Computed values

Hg3IBr5 (space group Cc) by HSE06 => calculated band gap 2.9 eV